Formula; Space group; Case; Method; Remark; Result
AgZn5; Cmmm; -1.2% equibiaxial strain in (001); DFT (r2SCAN); -; cell volume per atom 14.5 Å³/atom
HfSeI2; R3m; -; RS-DDH; -; computed minimum vertical band gap 2.693 eV
FeCd2Al3Ga3; P-62m; -; MS-B86bl; -; magnetization M 0.13 μB/atom
Tl2MnSiS4; I-42m; -; MS-B86bl; -; magnetization M 0.00 μB/atom
Hf2NbMo3; R-3m; -; hybrid DFT (HSE06); -; "c33 305.7 GPa; c44 64.85 GPa; Poisson's ratio νH in the Hill approximation 0.336; polycrystalline longitudinal elastic wave velocity vl 5.150 km/s; polycrystalline transverse sound velocity 2.562 km/s; elastic Debye temperature θD 325.2 K"
TiCuAgF8; P3m1; at p = 8 GPa; DFT (r2SCAN); -; spin polarisation of the electronic states near the Fermi level -53.62 %
TaSiCSn; Pmm2; -; DFT (r2SCAN); -; "power reflection coefficient at 589 nm 45.78 %; 589 nm refractive index 2.821; extinction coefficient at 589 nm 2.492; 193 nm refractive index 1.781; extinction coefficient at 193 nm 2.188"
Ba10N4SeS3; P1; -; PET-OMAD-S (machine-learned potential); -; cell volume per atom 30.1 Å³/atom
Sc2GaSb; Cmcm; -2.4% strain applied along the [001] axis; DFT-PBEsol; -; cell volume per atom 21.8 Å³/atom
MnCu3; Pm-3m; -; DFT-PBEsol; not the ground state; elastic Debye temperature θD 368.9 K
Cu3IrCd8; Pm-3m; -; HISS; -; cell volume per atom 20.9 Å³/atom
SnGe2SiSe8; P-4; -1% equibiaxial strain in (100); hybrid DFT (HSE06); -; "lattice constant c 9.574 angstrom; mass density 4.438 g/cm^3; mean nearest-neighbour distance 2.338 angstrom; shortest Ge–X distance (X in the first shell) 2.353 angstrom; d_max from Ge to its first coordination shell 2.378 angstrom; ε⊥ (normal to the (100) plane) 0.522 %"
LaZnP; P63/mmc; -; DFT (r2SCAN); -; formation energy -1.01 eV per atom
Li2Ta2SeTe3; P3m1; at 4 GPa; DFT-PBEsol; -; electron effective mass 0.39 m0
ZrGe2SiO8; Cmmm; -; DFT (r2SCAN); -; computed band gap Eg 2.87 eV
Ag3CuBr8; R-3m; at p = 4 GPa; AM05; -; D(E) averaged from about 0.4 eV below to about 0.4 eV above EF 0.813 states/eV per atom